First-principles data

crystal; system; method; remark; transition-state energy relative to the gas-phase reactant [eV]
the reaction N2H4* → 2 NH2* on Ru(0001) precovered with 1.3 dmpd per nm²; 1.59 nm² cell, dmpd: 2,4-dimethylpentadienyl; RPBE//rev-vdW-DF2; any barrier to entering the layer is left out; -0.17
the reaction CH3OH* → CH3O* + H* on Mo(110) precovered with 10.7 O per nm²; 1.12 nm² cell; optB88-vdW//rev-vdW-DF2; "the same calculation in rev-vdW-DF2 missed its lab check on clean surfaces' barriers; the layer has a lower arrangement that the search missed; any barrier to entering the layer is left out"; -0.38